- L12 Pt3Zn (Pm-3m): BLYP VRH Poisson's ratio 0.382, isotropic aggregate VP 3.804 km/s, vt (polycrystal) 1.664 km/s, Debye temperature derived from elastic moduli 222.1 K
- silicon: GGA-PBEsol VRH Poisson's ratio 0.230, calculated Vickers hardness (empirical relation) 9.304 GPa, isotropic aggregate VP 8.701 km/s, vt (polycrystal) 5.150 km/s, Debye temperature derived from elastic moduli 624.9 K; vs measured: Poisson's ratio 0.22 (diamond, single crystal), Knoop hardness 11.28 GPa (cubic, 298 K), longitudinal speed of sound 8433 m/s (diamond structure), transverse speed of sound 5.35 km/s (298 K, isotropic average from elastic moduli), Debye temperature 645 K (diamond, 300 K)